Calculated properties

wurtzite GaN with Li on 16.7% of the cation sites and Ta on 16.7% of the cation sites, stress-free, one quasi-random Ga32Li8Ta8N48 cell by r²SCAN+rVV10 -> mean Born effective charge of N (perpendicular to c) -2.67 e, mean Born effective charge of N (along c) -2.91 e